DFT results

A surface Hf atom (bonded to 6 O, and to C of the adsorbate; 1.6 Å below the adsorbate-free surface's top heavy atom) beside the adsorbed product of the step Ni(CO)4 → Ni(CO)3* + CO on OH-terminated m-HfO2(-111) (terminal OH: 2.3 nm⁻², bridging OH: 2.3 nm⁻²) (at a coverage of 0.76/nm²) was studied in r2SCAN on r2SCAN+rVV10 geometries (remark: the product may have lower forms; less sure, as electrons probably drifted into a level that the hole pulls down), where its net Bader charge of the core-ionized hafnium atom, core-hole charge included equals 2.71 e.
Within DFT (r2SCAN), Hf interstitial in a-Ti35Al15N50 (initial guess: largest voids, structure relaxed, mean across sites) (remark: a learned potential made the glass) is found to have a q_Bader(Hf) at the energy minimum of 2.19 e, an atomic volume of Hf at its relaxed site from Bader analysis of 11.8 Å³, a magnetic moment of Hf at rest of 0 μB and a d_min(Hf–X) at rest, X = any neighbouring atom of 2.09 Å.
A Hf atom (bonded to 5 O at 2.05 to 2.27 Å and 1 H at 2.22 Å; bonded to the added H; 2.0 Å into the orthorhombic Hf0.5Zr0.5O2 from the electrode's outer plane that the polarization points towards) at interstitial H (1.4 Å outside the electrode's outer plane that the polarization points towards) in a stack of metal–insulator–metal stack of o-Hf0.5Zr0.5O2 with W(001) as both electrodes was studied in DFT (r2SCAN) (remark: one small model of the interface), where its ground-state QTAIM charge of Hf equals 2.30 e and its electron gain on the core-hole atom in bands within about 1 eV of the Fermi level equals 0.57.
Within r2SCAN on r2SCAN+rVV10 geometries, a Hf atom (in Cl3Hf; bonded to 3 Cl, and to 2 O of the surface) of reacted HfCl4 (split into Cl3Hf (on O and W) and Cl (on W)) on W(110)-(2×1) with 0.5 ML of O in threefold hollow sites (at a coverage of 0.88/nm²) (remark: other products may be lower) is found to have a ground-state QTAIM charge of Hf of 2.35 e, a net Bader charge of the core-ionized hafnium atom, core-hole charge included of 2.18 e and a Bader electrons gained by the adsorbate upon core-hole creation (overestimates the charge transfer) of 0.95.